monoclinic Mg8SiGe3O16 (Pm) by GGA-PBEsol -> formation enthalpy -2.56 eV atom⁻¹
orthorhombic CdHg2Zn2Se5 (Imm2) by vdW-DF2 (remark: doubtful: it includes the strain energy of another functional's geometry) -> formation enthalpy -0.46 eV atom⁻¹
SbAsTe3 (C2/m), sheet, 1 layer by PET-OMAD-S (machine-learned potential) (remark: doubtful: it includes the strain energy of another functional's geometry) -> formation enthalpy 0.01 eV atom⁻¹
cubic CsKPdH6 (F-43m) by LAK -> formation enthalpy -0.27 eV atom⁻¹
BaLaZrTiN5 (I4/mmm) by PET-MAD-S 1.6 (machine-learned potential) -> formation enthalpy -1.37 eV atom⁻¹
MgBe5NiO8 (Immm) by HSE06 -> formation enthalpy -2.02 eV atom⁻¹
monoclinic Hf2Zr3Se7Te3 (Cm) by HSE06+D3(BJ) (remark: doubtful: it includes the strain energy of another functional's geometry) -> formation enthalpy -1.36 eV atom⁻¹
orthorhombic BiNO4 (Aem2), sheet, thickness 1 layer by rVV10 -> formation enthalpy -0.76 eV atom⁻¹
tetragonal Sc2TaNbGe2 (P-4m2) by LDA (remark: doubtful: it includes the strain energy of another functional's geometry) -> formation enthalpy -0.66 eV atom⁻¹
cubic CrMnRuSb (F-43m) by PET-OMat-S (machine-learned potential) -> formation enthalpy 0.03 eV atom⁻¹
tetragonal Hf5Si4 (P4_12_12) by PET-MAD-S 1.6 (machine-learned potential) -> formation enthalpy -0.85 eV atom⁻¹
orthorhombic GaIn5P3Sb3 (Pmm2) by LDA (remark: doubtful: it includes the strain energy of another functional's geometry) -> formation enthalpy -0.13 eV atom⁻¹
orthorhombic Pb4Mg2Ge2SeS7 (Fmm2) by GGA-PBEsol -> formation enthalpy -0.65 eV atom⁻¹
rhombohedral BaSrCa2Zr2Ti2O12 (R3m) by r²SCAN -> formation enthalpy -3.49 eV atom⁻¹
tetragonal V3Ru2 (P4/mmm) by GGA-PBEsol -> formation enthalpy -0.26 eV atom⁻¹
scheelite-type NaReO4 by AM05 -> formation enthalpy -1.84 eV atom⁻¹; vs experiment: formation enthalpy = -249.4 kcal/mol (298 K)
tetragonal AlB2N2P (I-4m2) by r2SCAN+D3(BJ)-ATM -> formation enthalpy -0.72 eV atom⁻¹
trigonal RuIr2Si2 (P-3m1) by GGA-PBEsol -> formation enthalpy -0.57 eV atom⁻¹
tetragonal Zn4Cd3InGa4 (I4mm) by r2SCAN+D3(BJ)-ATM -> formation enthalpy 0.09 eV atom⁻¹
cubic Nb3Rh (Fm-3m) by optB88-vdW (remark: doubtful: it includes the strain energy of another functional's geometry) -> formation enthalpy -0.22 eV atom⁻¹
In2Al4Te5Se (Cm) by PET-OMAD-S+D3(BJ) (machine-learned potential) -> formation enthalpy -0.28 eV atom⁻¹
CoNi2Te2 (Ibam) by LDA (remark: doubtful: it includes the strain energy of another functional's geometry) -> formation enthalpy 0.00 eV atom⁻¹
rhombohedral K2SrSnBr6 (R3) by r²SCAN -> formation enthalpy -1.86 eV atom⁻¹
vacancy-ordered double perovskite K2TiCl6 by SevenNet-l3i5 (machine-learned potential) -> formation enthalpy -1.83 eV atom⁻¹; vs experiment: formation enthalpy = -1747 kJ/mol
orthorhombic PtTe5 (Cmmm) by optB86b-vdW (remark: doubtful: it includes the strain energy of another functional's geometry) -> formation enthalpy -0.11 eV atom⁻¹
monoclinic TiSn3S3Se5 (Pm), sheet, thickness 1 layer by LDA (remark: doubtful: it includes the strain energy of another functional's geometry) -> formation enthalpy -0.52 eV atom⁻¹
LaCu2 (I41/amd) by PET-OMAD-S (machine-learned potential) (remark: doubtful: it relaxed to a cell whose proportions differ from the given one's by over 8%) -> formation enthalpy -0.03 eV atom⁻¹
Ge4Te3Se (R-3m) by rVV10 -> formation enthalpy -0.13 eV atom⁻¹
rhombohedral LaYP2 (R-3m) by HSE06 (remark: doubtful: it includes the strain energy of another functional's geometry) -> formation enthalpy -1.82 eV atom⁻¹
monoclinic RuInO4 (P2/c) by MACE-MPA-0 (machine-learned potential) (remark: not the ground state) -> formation enthalpy -1.28 eV atom⁻¹
MgYAu4Zn2 (R-3m) by BEEF-vdW (remark: doubtful: it includes the strain energy of another functional's geometry) -> formation enthalpy -0.48 eV atom⁻¹
tetragonal YbNi2Ge2 (I4/mmm) by HSE06 (remark: doubtful: it includes the strain energy of another functional's geometry) -> formation enthalpy -0.54 eV atom⁻¹